Calculated properties

We ran rSCAN on a free-standing 2D crystal of ScSbSeTe<sub>2</sub> (at the lattice parameters of AsSbSeTe<sub>2</sub>) and found that its electron affinity is 4.2 eV.